Computed values

DFT (r2SCAN) gives the copper chromium sulfide CuCr4S8 (space group F-43m) a bulk modulus of 70 GPa.